Computed values

| Formula | Symmetry | Theory | Result |
|---|---|---|---|
| hexagonal CeAgGe | P63mc | HSE06 | calculated E_gap 0.0 eV |
| B2 MgRh | - | r²SCAN | C11 196 GPa; C12 94.8 GPa; C44 79.1 GPa |